First-principles data

[r2SCAN-D4//ωB97X-D3(BJ)] gaseous Fe(C4H6)(CO)2, name: (butadiene)dicarbonyliron (remark: not checked against measurements): anion vertical electron detachment energy (VEDE) = 2.16 eV
[PBE0-D3(BJ)//ωB97X-D3(BJ)] gaseous Mo(NtBu), name: (tert-butylimido)molybdenum (remark: not checked against measurements): anion vertical electron detachment energy (VEDE) = 0.67 eV
[ωB97M-V//ωB97X-D3(BJ)] gaseous GaMe3(AsH3), name: (arsine)trimethylgallium (remark: not checked against measurements; the ion is at best metastable): anion vertical electron detachment energy (VEDE) = 1.45 eV
[CCSD(T)//ωB97X-D3(BJ)] gaseous PtOBr2, name: dibromooxoplatinum (remark: not checked against measurements): anion vertical electron detachment energy (VEDE) = 4.01 eV